DFT results

Q: What does LDA give for the (110) tetragonal CaSc$_4$Zn$_5$ surface (P4/mmm) (film thickness 4.7 Å)?
A: The N(E) within ~0.2 eV of E$_F$ is 1.431 states/eV per atom.

Q: What does r²SCAN+rVV10 give for an atomically thin sheet of tetragonal Hf$_3$Te$_2$ (I4/mmm) (3 layers thick)?
A: The N(E) within ~0.2 eV of E$_F$ is 0.396 states/eV per atom.